Relaxed structures from a DFT study of these cases:
- a Ga dangling bond (backed by three N) with added Br near the interface of SiO2 on the polar faces of GaN
- a Ga dangling bond (backed by three N) near the interface of SiO2 on the polar faces of GaN

They can include metastable forms and reference structures, such as a clean host or a free molecule. Learned potentials proposed many of the starting structures, and made any amorphous part.

A periodic cell (BrGa79H5N75O73Si33, charge +1, net moment 1 μB), relaxed in r2SCAN:
266
Lattice="11.4786 0 0 -0.4415 11.4701 0 0.483 -0.349 25.1699" pbc="T T T"
N 2.287 8.876 0.441
N 8.447 7.233 0.51
N 4.582 11.138 0.597
N 9.366 4.213 0.702
N 6.234 4.912 0.746
N 3.208 5.764 0.719
N 0.103 6.51 0.717
N 5.398 8.039 0.687
N 1.875 0.49 0.848
N 0.996 3.501 0.848
N 10.697 9.592 0.826
N 7.71 10.377 0.834
N 10.301 1.217 0.905
N 7.181 1.954 0.892
N 4.095 2.755 0.963
Ga 10.239 7.765 1.248
Ga 4.06 9.376 1.212
Ga 3.709 0.913 1.335
Ga 7.999 5.463 1.262
Ga 1.865 7.09 1.262
Ga 7.185 8.575 1.32
Ga 1.015 10.12 1.317
Ga 6.747 0.14 1.369
Ga 8.961 2.46 1.426
Ga 2.749 4.028 1.435
Ga 11.106 4.77 1.358
Ga 4.983 6.232 1.37
Ga 0.551 1.735 1.491
Ga 5.866 3.217 1.519
Ga 9.439 10.917 1.484
N 10.235 7.809 3.245
N 4.076 9.349 3.221
N 6.736 0.153 3.336
N 3.668 0.926 3.324
N 11.13 4.758 3.321
N 8.041 5.531 3.257
N 4.968 6.289 3.317
N 1.881 7.079 3.251
N 7.172 8.568 3.278
N 1.008 10.102 3.284
N 0.569 1.713 3.414
N 8.934 2.472 3.382
N 5.853 3.226 3.437
N 2.752 4.014 3.372
N 9.4 10.877 3.413
Ga 1.902 0.414 3.946
Ga 3.198 5.807 3.947
Ga 0.104 6.557 3.897
Ga 8.49 7.295 3.929
Ga 5.398 8.082 3.918
Ga 2.334 8.845 3.925
Ga 10.726 9.574 3.936
Ga 4.53 11.113 3.948
Ga 10.272 1.205 4.003
Ga 7.173 1.932 3.996
Ga 4.07 2.714 3.992
Ga 0.985 3.51 3.987
Ga 9.357 4.274 3.951
Ga 6.298 5.031 3.976
Ga 7.616 10.348 3.958
N 1.889 0.42 5.905
N 7.155 1.948 5.938
N 0.986 3.499 5.925
N 9.352 4.282 5.909
N 6.286 5.04 5.933
N 3.208 5.803 5.906
N 0.11 6.559 5.882
N 8.489 7.315 5.902
N 5.41 8.081 5.903
N 2.337 8.853 5.901
N 10.732 9.594 5.899
N 7.613 10.356 5.921
N 4.531 11.123 5.922
N 10.269 1.201 5.953
N 4.066 2.731 5.951
Ga 3.643 0.932 6.542
Ga 0.579 1.703 6.535
Ga 8.92 2.485 6.516
Ga 5.847 3.251 6.55
Ga 2.741 4.029 6.545
Ga 11.13 4.765 6.511
Ga 1.882 7.069 6.516
Ga 10.254 7.827 6.525
Ga 1.007 10.122 6.54
Ga 9.391 10.862 6.516
Ga 6.739 0.165 6.56
Ga 8.037 5.547 6.581
Ga 4.965 6.305 6.573
Ga 7.171 8.582 6.562
Ga 4.1 9.347 6.563
N 8.901 2.486 8.446
N 6.749 0.175 8.528
N 3.643 0.946 8.504
N 0.593 1.695 8.494
N 5.842 3.266 8.507
N 2.716 4.049 8.496
N 11.125 4.743 8.461
N 1.888 7.075 8.477
N 10.247 7.844 8.499
N 7.177 8.591 8.543
N 1.019 10.143 8.524
N 9.405 10.861 8.469
N 8.019 5.552 8.556
N 4.963 6.304 8.559
N 4.112 9.351 8.556
Ga 10.252 1.219 8.989
Ga 0.104 6.534 9.004
Ga 7.157 1.982 9.135
Ga 4.051 2.769 9.062
Ga 0.97 3.481 9.142
Ga 9.354 4.245 9.102
Ga 2.319 8.849 9.109
Ga 10.738 9.623 9.13
Ga 4.536 11.172 9.125
Ga 1.907 0.447 9.193
Ga 6.258 5.019 9.238
Ga 3.194 5.8 9.183
Ga 8.493 7.323 9.189
Ga 5.442 8.061 9.208
Ga 7.656 10.379 9.158
N 10.221 1.243 10.871
N 0.103 6.522 10.916
N 3.996 2.822 10.952
N 9.337 4.226 11.029
N 7.121 1.991 11.097
N 0.915 3.437 11.132
N 2.341 8.854 11.1
N 10.807 9.623 11.148
N 7.727 10.403 11.114
N 4.524 11.186 11.12
N 3.167 5.821 11.171
N 8.515 7.327 11.205
N 5.462 8.082 11.241
N 1.947 0.471 11.262
N 6.219 5.008 11.262
Ga 4.12 9.381 11.488
Ga 11.088 4.766 11.599
Ga 1.809 7.072 11.592
Ga 10.33 7.815 11.562
Ga 9.516 10.98 11.64
Ga 6.791 0.197 11.716
Ga 3.76 1.107 11.747
Ga 0.433 1.612 11.661
Ga 8.915 2.452 11.682
Ga 5.727 3.166 11.74
Ga 2.684 4.002 11.801
Ga 8.042 5.482 11.758
Ga 7.248 8.664 11.899
Ga 1.085 10.148 11.88
Ga 4.916 6.3 11.976
O 11.012 0.313 13.14
O 4.872 2.064 13.212
H 2.648 3.925 13.322
O 9.051 2.014 13.443
O 11.011 5.263 13.372
O 6.677 -0.1 13.466
O 8.333 5.202 13.507
Br 0.445 7.574 13.72
O 7.358 8.958 13.691
O 1.565 9.885 13.654
O 4.824 6.302 13.797
Si 9.904 0.907 14.249
Si 9.692 5.277 14.339
Si 7.097 10.393 14.41
O 8.556 11.102 14.705
Si 4.944 2.443 14.822
O 3.216 8.073 14.781
O 6.097 3.602 14.893
Si 2.482 9.51 14.959
O 3.628 10.643 14.953
Si 3.951 6.647 15.113
O 9.712 6.643 15.24
O 3.481 2.956 15.291
O 9.872 4.035 15.317
O 2.765 5.521 15.289
O 10.697 1.558 15.497
O 6.163 10.303 15.747
O 5.393 1.229 15.78
O 0.92 3.543 15.759
Si 2.457 4.049 15.923
O 7.437 5.743 16.019
Si 4.778 11.106 16.014
Si 10.885 3.062 16.093
Si 6.81 4.235 16.215
O 1.603 9.501 16.291
Si 8.612 6.829 16.414
O 4.789 6.773 16.526
O 8.306 8.423 16.606
O 7.852 3.173 16.837
O 10.57 9.813 16.842
O 5.615 4.427 17.297
O 2.686 4.138 17.49
Si 0.558 9.55 17.514
Si 9.089 9.567 17.477
O 4.213 10.773 17.486
O 10.361 3.105 17.639
O 8.176 10.892 17.69
Si 5.298 5.922 17.851
O 9.179 6.363 17.857
Si 8.801 3.086 18.161
O 0.588 8.132 18.312
O 0.983 10.768 18.506
O 6.655 6.399 18.649
Si 2.795 4.853 18.916
O 4.1 5.826 18.925
Si 4.878 -0.243 19.033
Si 8.024 0.192 19.017
O 8.524 1.719 18.951
O 9.439 9.102 18.996
O 6.436 0.126 19.127
Si 8.177 5.916 19.062
O 8.375 4.305 19.154
O 1.49 5.761 19.196
O 4.038 1.119 19.301
Si 1.021 7.249 19.611
O 2.952 3.623 19.923
Si 1.217 -0.163 20.035
O 4.012 9.989 20.006
O 1.673 1.373 20.259
Si 3.153 2.071 20.282
O 2.282 7.987 20.293
Si 9.48 10.028 20.341
O 8.624 6.602 20.447
O 8.149 10.931 20.351
O 10.702 11.082 20.402
O 11.258 7.05 20.649
Si 2.864 9.341 20.962
O 1.666 10.424 21.049
Si 9.804 7.312 21.301
O 9.578 8.906 21.479
O 3.951 2.193 21.677
O 5.349 0.045 22.319
O 3.246 8.945 22.495
Si 4.833 1.48 22.807
O 9.665 6.728 22.83
O 5.742 8.968 23.398
O 4.908 4.474 23.511
O 11.066 4.587 23.546
O 1.106 7.664 23.511
O 6.045 2.244 23.576
O 9.762 2.239 23.623
O 8.356 4.426 23.633
O 2.319 5.06 23.56
O 1.117 1.213 23.729
O 6.973 6.575 23.656
O 7.784 -0.233 23.797
O 4.276 6.921 23.799
O 8.338 8.649 23.806
Si 2.271 8.718 23.79
Ga 5.599 10.706 23.765
O 9.912 10.67 23.818
Ga 0.751 5.912 23.922
Si 8.529 7.062 23.935
O 1.619 10.216 23.876
O 3.702 1.03 23.953
Si 9.783 3.78 24.044
Ga 6.596 4.016 23.961
Ga 10.851 0.911 24.096
Si 3.769 5.397 24.088
Si 5.733 7.571 24.083
Si 8.444 10.183 24.228
Si 2.303 0.294 24.255
H 7.633 1.576 25.035
H 1.49 3.103 24.994
H 11.127 9.364 24.979
H 4.658 2.437 25.117

A periodic cell (BrGa79H5N75O73Si33, charge +2), relaxed in r2SCAN:
266
Lattice="11.4786 0 0 -0.4415 11.4701 0 0.483 -0.349 25.1699" pbc="T T T"
N 2.306 8.894 0.435
N 8.463 7.252 0.525
N 4.603 11.162 0.595
N 9.388 4.232 0.705
N 6.255 4.933 0.743
N 3.228 5.784 0.721
N 0.121 6.528 0.722
N 5.418 8.063 0.686
N 1.899 0.511 0.848
N 10.719 9.613 0.828
N 7.732 10.402 0.842
N 10.324 1.235 0.904
N 7.205 1.976 0.889
N 1.019 3.522 0.85
N 4.12 2.777 0.962
Ga 10.26 7.786 1.247
Ga 4.079 9.399 1.2
Ga 3.732 0.935 1.329
Ga 8.019 5.479 1.261
Ga 1.885 7.111 1.253
Ga 7.203 8.6 1.32
Ga 1.039 10.141 1.309
Ga 6.767 0.164 1.365
Ga 8.985 2.479 1.422
Ga 2.772 4.049 1.432
Ga 11.128 4.788 1.357
Ga 5.005 6.254 1.362
Ga 0.573 1.756 1.486
Ga 5.891 3.238 1.514
Ga 9.464 10.939 1.485
N 1.909 7.103 3.249
N 4.103 9.374 3.217
N 6.765 0.179 3.337
N 3.695 0.95 3.324
N 11.159 4.78 3.328
N 8.071 5.551 3.261
N 4.998 6.312 3.314
N 10.263 7.833 3.25
N 7.201 8.592 3.281
N 1.035 10.127 3.284
N 0.597 1.738 3.415
N 8.964 2.494 3.384
N 5.885 3.248 3.435
N 2.781 4.037 3.375
N 9.43 10.903 3.417
Ga 1.929 0.44 3.937
Ga 9.384 4.294 3.948
Ga 3.228 5.833 3.935
Ga 0.134 6.582 3.888
Ga 8.517 7.316 3.923
Ga 5.425 8.106 3.904
Ga 2.364 8.869 3.912
Ga 10.753 9.599 3.93
Ga 7.646 10.374 3.95
Ga 4.559 11.137 3.937
Ga 10.302 1.231 4.003
Ga 7.207 1.956 3.995
Ga 4.103 2.737 3.981
Ga 1.014 3.531 3.984
Ga 6.328 5.054 3.967
N 1.919 0.451 5.908
N 7.2 1.976 5.945
N 4.108 2.757 5.945
N 1.021 3.523 5.933
N 9.387 4.3 5.915
N 6.324 5.063 5.931
N 3.246 5.834 5.901
N 0.147 6.586 5.886
N 8.521 7.334 5.905
N 5.443 8.108 5.894
N 2.372 8.881 5.896
N 10.763 9.623 5.902
N 7.651 10.384 5.918
N 4.567 11.149 5.918
N 10.307 1.231 5.963
Ga 6.777 0.192 6.549
Ga 3.68 0.96 6.521
Ga 0.612 1.731 6.539
Ga 8.961 2.509 6.532
Ga 5.888 3.275 6.543
Ga 2.785 4.056 6.519
Ga 11.161 4.792 6.497
Ga 1.921 7.099 6.501
Ga 10.284 7.854 6.508
Ga 7.203 8.611 6.544
Ga 4.137 9.373 6.546
Ga 1.043 10.148 6.518
Ga 9.423 10.895 6.512
Ga 8.074 5.563 6.576
Ga 5.008 6.333 6.553
N 6.794 0.204 8.517
N 3.683 0.977 8.491
N 0.635 1.733 8.533
N 8.954 2.508 8.481
N 5.889 3.289 8.509
N 2.771 4.082 8.475
N 11.158 4.779 8.458
N 5.019 6.332 8.545
N 1.935 7.11 8.482
N 10.28 7.874 8.493
N 7.21 8.622 8.527
N 4.154 9.378 8.548
N 1.059 10.171 8.514
N 9.44 10.901 8.476
N 8.067 5.56 8.565
Ga 10.292 1.238 9.032
Ga 4.097 2.796 9.045
Ga 0.143 6.569 8.966
Ga 7.199 2.001 9.139
Ga 1.027 3.551 9.1
Ga 9.404 4.266 9.131
Ga 3.258 5.826 9.145
Ga 8.511 7.346 9.15
Ga 2.368 8.893 9.092
Ga 10.772 9.661 9.098
Ga 4.581 11.203 9.098
Ga 1.961 0.463 9.154
Ga 6.301 5.042 9.233
Ga 5.482 8.089 9.197
Ga 7.688 10.404 9.154
N 4.039 2.846 10.937
N 0.151 6.575 10.896
N 10.311 1.253 10.95
N 7.175 2.007 11.107
N 0.988 3.55 11.111
N 9.412 4.242 11.092
N 3.238 5.854 11.136
N 2.39 8.911 11.122
N 10.838 9.644 11.104
N 7.756 10.422 11.105
N 4.56 11.229 11.071
N 8.531 7.346 11.164
N 5.496 8.106 11.238
N 1.992 0.481 11.334
N 6.264 5.032 11.275
Ga 10.325 7.857 11.428
Ga 0.56 1.732 11.479
Ga 1.89 7.106 11.473
Ga 4.19 9.436 11.485
Ga 11.148 4.852 11.615
Ga 6.824 0.211 11.726
Ga 3.821 1.132 11.745
Ga 8.966 2.449 11.737
Ga 5.776 3.184 11.724
Ga 9.525 10.966 11.696
Ga 2.771 4.053 11.789
Ga 8.084 5.514 11.752
Ga 7.278 8.687 11.894
Ga 1.07 10.145 11.872
Ga 4.963 6.335 11.988
O 4.909 2.047 13.179
O 10.743 -0.081 13.323
H 2.725 3.982 13.307
O 8.932 1.846 13.447
O 11.097 5.631 13.412
O 6.065 11.141 13.398
O 8.425 5.331 13.503
Br 0.461 7.537 13.705
O 7.408 8.893 13.697
O 1.325 9.425 13.707
O 4.781 6.321 13.807
Si 9.733 0.74 14.327
Si 9.741 5.375 14.385
Si 6.946 10.269 14.438
Si 4.95 2.388 14.797
O 6.091 3.554 14.892
O 3.158 7.991 14.948
O 3.382 10.613 14.909
O 8.248 11.12 14.933
O 9.993 3.99 15.115
Si 2.36 9.377 15.056
Si 3.934 6.563 15.163
O 3.486 2.879 15.273
O 2.754 5.426 15.295
O 9.752 6.644 15.384
O 10.607 1.474 15.482
O 5.366 1.114 15.686
O 0.936 3.402 15.712
O 5.896 10.082 15.676
Si 2.451 3.947 15.926
Si 10.875 2.981 16.022
O 7.442 5.685 16.021
Si 4.607 11.021 15.959
Si 6.807 4.18 16.217
O 1.45 9.46 16.342
Si 8.563 6.797 16.485
O 4.781 6.651 16.565
O 8.184 8.369 16.633
O 7.887 3.128 16.775
O 10.429 9.795 16.852
O 5.629 4.327 17.321
O 2.654 4.041 17.494
Si 8.949 9.537 17.49
O 4.061 10.771 17.45
O 10.346 3.104 17.56
Si 0.398 9.54 17.564
O 7.987 10.821 17.689
Si 5.269 5.805 17.902
O 9.129 6.344 17.924
Si 8.8 3.03 18.125
O 0.461 8.126 18.354
O 0.826 10.775 18.526
O 6.613 6.298 18.705
O 8.51 1.656 18.896
Si 2.706 4.787 18.915
Si 4.751 -0.224 18.996
Si 7.9 0.166 19.009
O 4.055 5.699 18.951
O 9.325 9.087 19.004
O 6.306 0.174 19.091
O 8.364 4.228 19.136
O 1.42 5.743 19.115
Si 8.143 5.838 19.116
O 3.897 1.129 19.253
Si 0.964 7.215 19.606
O 2.76 3.58 19.957
O 3.895 10.014 19.978
Si 1.091 -0.214 20.084
O 2.267 7.919 20.247
Si 3.053 2.039 20.309
O 8.009 10.896 20.347
O 1.597 1.294 20.371
Si 9.353 10.005 20.355
O 10.568 11.069 20.44
O 8.598 6.505 20.503
O 11.229 7.019 20.676
Si 2.787 9.293 20.931
O 1.514 10.287 21.035
Si 9.771 7.277 21.32
O 9.482 8.864 21.47
O 3.947 2.186 21.643
O 5.347 0.057 22.313
O 3.224 8.917 22.452
Si 4.84 1.5 22.787
O 9.676 6.733 22.865
O 5.735 8.989 23.394
O 6.06 2.265 23.543
O 4.918 4.489 23.513
O 11.086 4.594 23.547
O 1.097 7.69 23.528
O 9.772 2.249 23.632
O 8.371 4.44 23.638
O 2.33 5.086 23.563
O 1.133 1.228 23.731
O 6.983 6.59 23.662
O 7.801 -0.217 23.799
O 4.289 6.94 23.802
Si 2.282 8.73 23.778
O 8.335 8.663 23.831
Ga 5.615 10.731 23.754
O 9.929 10.678 23.818
O 3.716 1.073 23.95
Ga 6.61 4.031 23.95
Ga 0.758 5.931 23.921
O 1.667 10.242 23.867
Si 9.8 3.793 24.045
Si 8.535 7.077 23.956
Ga 10.868 0.922 24.091
Si 3.782 5.416 24.088
Si 5.745 7.592 24.081
Si 8.46 10.2 24.236
Si 2.327 0.32 24.254
H 7.662 1.598 25.031
H 1.511 3.127 24.995
H 11.145 9.382 24.98
H 4.677 2.457 25.116

A periodic cell (BrGa79H5N75O73Si33), relaxed in r2SCAN:
266
Lattice="11.4786 0 0 -0.4415 11.4701 0 0.483 -0.349 25.1699" pbc="T T T"
N 2.252 8.874 0.425
N 8.424 7.236 0.49
N 4.55 11.132 0.585
N 9.33 4.212 0.691
N 6.206 4.911 0.737
N 3.178 5.763 0.707
N 0.07 6.507 0.705
N 5.374 8.032 0.67
N 1.834 0.481 0.841
N 0.963 3.5 0.841
N 10.662 9.591 0.814
N 7.675 10.37 0.806
N 10.264 1.219 0.897
N 7.144 1.951 0.885
N 4.06 2.758 0.963
Ga 10.206 7.763 1.243
Ga 4.029 9.368 1.202
Ga 3.672 0.911 1.323
Ga 7.967 5.468 1.257
Ga 1.832 7.085 1.255
Ga 7.155 8.571 1.309
Ga 0.978 10.113 1.316
Ga 6.714 0.134 1.363
Ga 8.921 2.461 1.424
Ga 2.712 4.03 1.437
Ga 11.071 4.766 1.353
Ga 4.951 6.23 1.366
Ga 0.514 1.734 1.487
Ga 5.831 3.216 1.52
Ga 9.4 10.915 1.473
N 7.995 5.529 3.249
N 1.838 7.069 3.239
N 10.187 7.802 3.232
N 4.032 9.342 3.205
N 6.69 0.149 3.323
N 3.624 0.922 3.308
N 11.084 4.752 3.31
N 4.925 6.283 3.309
N 7.126 8.564 3.261
N 0.963 10.096 3.274
N 0.524 1.711 3.405
N 8.885 2.472 3.374
N 5.809 3.225 3.434
N 2.708 4.01 3.37
N 9.349 10.875 3.397
Ga 1.859 0.412 3.939
Ga 0.057 6.551 3.892
Ga 8.44 7.293 3.929
Ga 5.353 8.076 3.916
Ga 2.29 8.835 3.918
Ga 10.674 9.57 3.925
Ga 4.482 11.108 3.942
Ga 10.224 1.204 3.996
Ga 7.125 1.927 4
Ga 4.026 2.706 3.996
Ga 0.938 3.507 3.989
Ga 9.31 4.273 3.953
Ga 6.252 5.029 3.985
Ga 3.157 5.801 3.954
Ga 7.564 10.342 3.956
N 1.837 0.419 5.886
N 10.211 1.202 5.936
N 7.097 1.942 5.937
N 4.015 2.719 5.949
N 0.931 3.495 5.922
N 9.297 4.28 5.904
N 6.229 5.035 5.938
N 3.16 5.793 5.909
N 0.051 6.549 5.865
N 8.422 7.311 5.894
N 5.351 8.072 5.891
N 2.281 8.837 5.882
N 10.666 9.588 5.875
N 7.543 10.347 5.909
N 4.472 11.116 5.906
Ga 0.523 1.695 6.534
Ga 8.862 2.485 6.519
Ga 11.075 4.761 6.523
Ga 1.82 7.052 6.513
Ga 10.19 7.817 6.514
Ga 0.949 10.116 6.51
Ga 9.322 10.861 6.496
Ga 6.672 0.158 6.57
Ga 3.588 0.919 6.556
Ga 5.791 3.246 6.567
Ga 2.689 4.015 6.551
Ga 7.982 5.544 6.593
Ga 4.914 6.307 6.597
Ga 7.101 8.576 6.581
Ga 4.044 9.34 6.559
N 8.834 2.49 8.443
N 9.314 10.866 8.429
N 6.667 0.17 8.529
N 3.58 0.926 8.513
N 0.528 1.684 8.482
N 5.778 3.264 8.521
N 2.662 4.023 8.497
N 11.066 4.739 8.469
N 1.815 7.041 8.467
N 10.167 7.831 8.466
N 4.037 9.344 8.525
N 0.948 10.133 8.46
N 7.962 5.549 8.558
N 4.909 6.312 8.585
N 7.08 8.584 8.557
Ga 10.182 1.212 8.975
Ga 0.015 6.539 9.024
Ga 7.094 1.972 9.148
Ga 3.993 2.745 9.085
Ga 9.294 4.245 9.125
Ga 2.246 8.841 9.064
Ga 10.66 9.624 9.071
Ga 1.831 0.413 9.19
Ga 0.908 3.466 9.155
Ga 3.143 5.772 9.171
Ga 8.417 7.328 9.206
Ga 7.577 10.374 9.155
Ga 4.462 11.133 9.169
Ga 6.21 5.019 9.267
Ga 5.33 8.091 9.289
N 10.152 1.247 10.852
N 3.943 2.791 10.982
N 9.287 4.228 11.047
N -0.003 6.542 10.951
N 2.215 8.799 10.99
N 10.702 9.656 11
N 7.068 1.978 11.103
N 0.863 3.415 11.129
N 7.639 10.402 11.105
N 4.447 11.15 11.148
N 1.868 0.405 11.238
N 3.115 5.777 11.171
N 8.423 7.34 11.192
N 6.184 5.004 11.29
N 5.297 8.138 11.325
Ga 1.744 7.035 11.423
Ga 10.232 7.874 11.633
Ga 9.448 10.973 11.567
Ga 6.704 0.183 11.733
Ga 3.67 1.054 11.702
Ga 0.38 1.58 11.656
Ga 8.863 2.449 11.679
Ga 11.044 4.757 11.652
Ga 5.68 3.153 11.77
Ga 2.62 3.968 11.826
Ga 8.017 5.5 11.807
Ga 3.859 9.422 11.791
Ga 7.14 8.664 11.899
Ga 0.988 10.042 11.897
Ga 4.866 6.306 11.981
O 11.082 0.377 13.094
O 4.95 2.091 13.248
H 2.612 3.867 13.347
O 2.486 9.886 13.28
O 9.079 2.033 13.442
O 11.159 5.266 13.382
O 6.707 -0.096 13.496
O 8.473 5.324 13.535
Br 11.267 8.502 13.711
O 7.348 8.95 13.69
O 4.862 6.233 13.805
Si 9.964 0.928 14.21
Si 9.867 5.302 14.335
Si 7.174 10.398 14.396
O 8.659 11.079 14.611
Si 5.069 2.442 14.852
O 6.215 3.612 14.934
O 3.302 7.997 14.898
Si 2.745 9.502 14.883
Si 4.042 6.573 15.15
O 3.857 10.601 15.168
O 3.597 2.916 15.338
O 9.959 4.027 15.307
O 9.887 6.601 15.335
O 2.855 5.465 15.353
O 10.737 1.545 15.49
O 5.556 1.261 15.843
O 1.019 3.476 15.767
O 6.382 10.356 15.821
Si 2.547 3.987 15.951
O 1.568 9.612 15.996
Si 10.964 3.05 16.077
O 7.569 5.715 16.089
Si 5.005 11.143 16.142
Si 6.943 4.207 16.26
O 4.929 6.703 16.534
Si 8.754 6.799 16.456
O 8.42 8.396 16.628
O 7.973 3.131 16.885
O 10.634 9.866 16.863
O 5.755 4.379 17.36
Si 0.681 9.589 17.363
O 2.77 4.062 17.527
Si 9.17 9.552 17.505
O 10.486 3.109 17.641
O 4.485 10.815 17.627
O 8.254 10.872 17.773
Si 5.423 5.882 17.875
O 9.3 6.367 17.92
Si 8.941 3.078 18.194
O 0.755 8.173 18.186
O 1.183 10.777 18.372
O 6.759 6.376 18.699
Si 2.884 4.857 18.907
O 4.198 5.813 18.921
O 8.716 1.715 19.012
O 9.52 9.047 19.012
Si 8.177 0.205 19.112
O 1.592 5.8 19.13
Si 8.286 5.906 19.101
Si 5.059 -0.201 19.171
O 8.503 4.296 19.188
O 6.6 0.21 19.337
O 4.181 1.145 19.394
Si 1.117 7.292 19.523
Si 1.36 -0.15 19.893
O 3.035 3.669 19.968
O 1.745 1.405 20.123
O 4.171 9.991 20.085
O 2.357 8.036 20.242
O 10.853 11.052 20.246
Si 3.215 2.104 20.288
Si 9.634 10.002 20.328
O 8.323 10.924 20.426
O 8.715 6.606 20.487
O 11.348 7.068 20.564
Si 2.949 9.364 20.955
O 1.793 10.492 20.968
Si 9.924 7.317 21.299
O 9.768 8.917 21.497
O 3.9 2.207 21.742
O 5.324 0.055 22.331
O 3.237 8.948 22.504
Si 4.807 1.481 22.839
O 9.732 6.742 22.839
O 5.741 8.964 23.384
O 4.888 4.469 23.504
O 11.056 4.564 23.542
O 2.299 5.069 23.545
O 1.086 7.659 23.488
O 6.024 2.242 23.601
O 9.728 2.238 23.61
O 8.336 4.431 23.611
O 6.982 6.585 23.63
O 1.093 1.22 23.721
O 7.76 -0.233 23.776
O 4.274 6.912 23.78
Si 2.24 8.721 23.78
O 8.349 8.655 23.753
O 1.58 10.217 23.847
Ga 5.577 10.698 23.767
O 9.891 10.683 23.806
Ga 0.724 5.908 23.916
Si 8.543 7.07 23.905
O 3.681 1.012 23.98
Si 9.757 3.777 24.037
Ga 6.578 4.02 23.962
Ga 10.825 0.921 24.094
Si 3.749 5.396 24.078
Si 5.729 7.564 24.066
Si 8.423 10.184 24.203
Si 2.268 0.289 24.252
H 7.592 1.577 25.028
H 1.458 3.102 24.986
H 11.093 9.362 24.967
H 4.626 2.45 25.119
